DFT results

orthorhombic InSc2Mg (space group Pmmm) | WC | formation energy per atom: -0.29 eV/atom
tetragonal Ta2TiSi2 (space group P4/mbm) | BLYP | formation energy per atom: -0.46 eV/atom
KS8 (space group I-4m2) | r2SCAN | formation energy per atom: -0.17 eV/atom
trigonal Hg2CdMgTe4 (space group P3m1) | r2SCAN-L | formation energy per atom: -0.44 eV/atom